Task: estimate the PBEsol result for the band of the C-H stretch of CH2 bonded to two C (the lower in wavenumber of 2 such; one mode per cell) at the reacting site after the step Ru(chd)(CO)3 → Ru(chd)(CO)2* + CO (chd = 1,3-cyclohexadiene) on hydroxylated α-cristobalite SiO₂(101) (single silanols, 4.9 OH/nm²) (in-plane cell area of 1.6 nm²) (remark: the product may have lower forms).
Answer: mean length of the bonds involved in the stretch 1.108 Å